First-principles data

## AgO6Sr2Ta (P21/m, #11), (12-1) surface plane
r2SCAN meta-GGA results
surface energy γ: 0.92 J/m2

## CdN2Ti3 (P63/mmc, #194)
r2SCAN meta-GGA results
degree of cancellation of the positive thermal expansivity contribution by negative-γ phonon modes at T = 300 K (r2SCAN meta-GGA): 0.00 %
αV/3 at 300 K (r2SCAN, full QHA): 8.1 ×10⁻⁶ K⁻¹